Calculations on a C atom (in C5H16NSi, which has no bond to the surface; bonded to 3 H and Si; C-Si 1.87 Å) of reacted SiMe3(NMe2) (turned into C5H16NSi (with H from the slab, with no bond to the surface)) on GaN(0001), with OH on three in four of the top Ga atoms and H2O on the rest (coverage 0.95 per nm²) with PBEsol ΔSCF on r²SCAN+rVV10 geometries (remark: its lab check passed, but had no case like this; the slab has an unscreened polarization field; the surface is metastable, as it has a lower form; the slab's own field lowers the top's lines by roughly 0.2 eV against the substrate's; other products may be lower) yield a core-level C 1s binding energy (from the vacuum level of the adsorbate-free surface, calibrated to one measured line) of 290.71 eV.
Calculations on reacted atomic S (turned into SH (with H from the slab, on Si)) on Si(111) slab with every first-layer Si singly terminated by H (surface coverage 0.87 nm⁻²) with r²SCAN on r²SCAN+rVV10 geometries (remark: other products may be lower) yield a shift of the vacuum level by the adsorbate (relative to the adsorbate-free surface) of 0.09 eV.
Calculations on the aqueous cleavage of the Si-Si bond of SiH3-SiH3 (a cluster model of silicon) by HF (4 further explicit waters, etchant at 1 mol/L, associative path) with r²SCAN-D4/SMD//B3LYP-D4 (remark: this method missed its lab check; a structure keeps a stray imaginary mode) yield a Gibbs energy barrier at 25 °C (largest rise from the reactants or any minimum reached first) of 97.7 kJ/mol and a log10 of the Eyring rate per bond in s⁻¹ (25 °C, 1 mol/L of etchant) of -4.3.
With LAK on r²SCAN geometries, we obtain for a Ga atom (neighbours O at 1.84, 1.86, 1.86, 1.94 and 2.10 Å; nearest metal Ga at 2.87 Å; 4.7 Å from the defect) at an O vacancy with one H 2.9 Å away (charge 0; as H on metal; the missing O was bonded to 3 Ga; the metals nearest to the vacant site are Ga at 1.4 Å, Ga at 1.8 Å, Ga at 2.6 Å, Ga at 3.4 Å and Ga at 3.5 Å) in Ga2O3 in the amorphous phase (remark: not checked against measurements; a learned potential made the glass; the isotropic part lacks core polarization; this form is never the stable one in HSE06) an isotropic ⁶⁹Ga hyperfine coupling of 58.8 MHz, a principal ⁶⁹Ga hyperfine value (smallest in size) of 55.9 MHz, a principal ⁶⁹Ga hyperfine value (middle in size) of 56.0 MHz and a principal ⁶⁹Ga hyperfine value (largest in size) of 64.5 MHz.